Calculated properties

HSE06 run on monoclinic hafnium(IV) oxide (P21/c), point defect Mo_Hf, net spin 2 μB at charge -2 and 1 μB at charge -3 (remark: one charge is never the lowest (negative U)) finished: (3-/2-) level relative to the valence band maximum = 5.63 eV, (3-/2-) level's depth below the conduction band minimum = 0.08 eV